Simulation summary

Within r²SCAN+rVV10, HfCp(NMe2)3 adsorbed on bare β-Mo2N(001) (coverage 0.69 per nm², intact) (remark: partly dissociated, with a bond stretched by over 18%; the surface is metastable, as it has a lower form) is found to have a largest change in C-C bond length on adsorption of 0.089 Å.